Simulation summary

Q: What does r2SCAN give for Pd5Zn21 (Fmm2)?
A: The bulk modulus K is 119 GPa.

Q: What does r2SCAN+rVV10 give for MgSb2O6 (P321)?
A: The bulk modulus K is 161 GPa.

Q: What does PBEsol give for Zr2GeO6 (C2/c, #15)?
A: The bulk modulus K is 203 GPa.

Q: What does LDA give for RhIrGe2 (Pmn21, #31)?
A: The bulk modulus K is 193 GPa.

Task: estimate the r2SCAN result for Mn4MoN5 (P63/mmc, #194).
Answer: bulk modulus K 214 GPa

Q: What does PBEsol give for Hf6Zr7AsN12 (P-6m2)?
A: The bulk modulus K is 255 GPa.

Q: What does r2SCAN give for BaCeTiN3 (P21/c)?
A: The bulk modulus K is 90 GPa.

Q: What does r2SCAN+rVV10 give for CuMgBeInTe4 (I-4, #82)?
A: The bulk modulus K is 50 GPa.

Q: What does r2SCAN+rVV10 give for PtBiSb (P213)?
A: The bulk modulus K is 108 GPa.

Q: What does r2SCAN give for NdCu4P2 (R-3m, #166)?
A: The bulk modulus K is 124 GPa.

Task: estimate the r2SCAN result for La3Sc2Ga3O12 garnet.
Answer: bulk modulus K 152 GPa

Q: What does LDA give for Hf3AlC2 (P-3m1, #164)?
A: The bulk modulus K is 181 GPa.

Q: What does r2SCAN give for NaRuO3 (P-31c)?
A: The bulk modulus K is 86 GPa.

Q: What does r2SCAN+U give for HgMn6O13 (P-1, #2)?
A: The bulk modulus K is 69 GPa.

Q: What does r2SCAN give for Ca2Zr10Bi2N5 (I-4m2, #119)?
A: The bulk modulus K is 109 GPa.

Q: What does r2SCAN give for Ta14Te7Se19 (P1, #1)?
A: The bulk modulus K is 55 GPa.

Task: estimate the r2SCAN+U+rVV10 result for VO2F (P21/c, #14).
Answer: bulk modulus K 46 GPa

Q: What does r2SCAN give for RbScO2 (I-42d, #122)?
A: The bulk modulus K is 50 GPa.

Q: What does r2SCAN give for CuBe (P213, #198)?
A: The bulk modulus K is 148 GPa.

Task: estimate the r2SCAN result for Li12Al13O26 (P-1, #2).
Answer: bulk modulus K 148 GPa

Q: What does r2SCAN give for Ag11V12O36 (C2)?
A: The bulk modulus K is 40 GPa.

Task: estimate the r2SCAN result for Pt6SnBi (I4mm, #107).
Answer: bulk modulus K 164 GPa

Q: What does r2SCAN+D4 give for SiSbH (P-3m1, #164)?
A: The bulk modulus K is 22 GPa.

Task: estimate the r2SCAN+U result for Ga5Cr7O17 (Cmcm, #63).
Answer: bulk modulus K 137 GPa

In the lab, Hf3N4 (cubic (c-Hf3N4), I-43d) shows a bulk modulus of 227 GPa.
Task: estimate the PBEsol result for Hf3N4 (C2/m, #12).
Answer: bulk modulus K 207 GPa

Q: What does r2SCAN give for ScHfVAl3 (R3m, #160)?
A: The bulk modulus K is 110 GPa.

Task: estimate the r2SCAN result for PdAuBe2 (Fm-3m).
Answer: bulk modulus K 174 GPa

Q: What does r2SCAN give for YBiOS2 (P4/nmm, #129)?
A: The bulk modulus K is 66 GPa.

Q: What does r2SCAN give for Sc4Ta2C5 (P-3m1, #164)?
A: The bulk modulus K is 164 GPa.

Q: What does r2SCAN+U give for MgNiO3 (R-3, #148)?
A: The bulk modulus K is 187 GPa.

Task: estimate the r2SCAN+U result for CsRbV2F6 (P63/mmc).
Answer: bulk modulus K 36 GPa

Q: What does r2SCAN give for Ru3Zn2Si2 (I4/mmm, #139)?
A: The bulk modulus K is 200 GPa.